First-principles data

Mg3Hf5O13 in P-1
functional: r2SCAN
bulk modulus B: 174 GPa

RbK₃Li₁₂Nb₁₆O₃₂ in P3̄m1
functional: HSE06
calculated band-gap energy: 2.36 eV